r²SCAN run on Ga₂O₃ (gallium oxide) (No. 160), -1.5% biaxial (0001) strain at constant perpendicular cell length finished: mean distance to the nearest neighbour = 1.927 Å, shortest distance from O to its first shell of neighbours = 1.792 Å, longest distance from O to its first shell of neighbours = 2.049 Å
PET-OMat-S (machine-learned potential) run on Al₃InPSb₃ (No. 25) finished: elastic Debye temperature = 270.3 K
GGA-PBEsol run on Mo₂WC₃ (No. 8) finished: phonon-limited resistivity at 300 K = 8.8 μΩ cm
LDA run on Lu₃N₂ (No. 166) finished: density of states within about 0.2 eV of the Fermi level = 0.550 states/eV per atom
r²SCAN run on Pt4AuCuSn2 (Amm2), on the lattice of Ni4AuCuSn2 finished: mean distance to the nearest neighbour = 2.618 Å, mean distance from the Pt site to its 12 nearest neighbours = 2.699 Å
GFN1-xTB (tight binding) run on wurtzite boron phosphide (No. 186), +1.5% (112̄0) biaxial strain finished: lowest optical phonon at the zone centre (negative if imaginary) = 194.8 cm⁻¹
r²SCAN run on AgAuZr₄ (No. 123) finished: volume = 21.2 Å³/atom
DSH run on MgTe (magnesium telluride) (No. 166), +2% uniaxial strain parallel to [112̄0] finished: calculated band gap = 3.29 eV; vs experimental value: unstrained MgTe (zincblende, F-43m): band gap = 3.4 eV (direct, low temperature)
HSE run on vacancy-ordered double perovskite cesium zirconium bromide (No. 225) finished: density = 4.010 g/cm³, mean distance to the nearest neighbour = 2.922 Å, lattice constant a = 11.15 Å, mean distance from the Zr site to its 6 nearest neighbours = 2.629 Å; vs experimental value: a = 10.91 Å (K2PtCl6 type)
r²SCAN run on stannite CdCu₂SiTe₄ finished: volume = 28.0 Å³/atom
GGA-PBEsol run on Cu₂Rb₂TeSe (No. 38) finished: lowest optical phonon at the zone centre (negative if imaginary) = 17.80 cm⁻¹, mean electronic relative permittivity = 4.907, long-wavelength refractive index (mean over directions) = 2.215
rSCAN run on ZnZr₃Hf₂ (No. 123) (remark: doubtful: it includes the strain energy of another functional's geometry) finished: formation energy = -0.07 eV/atom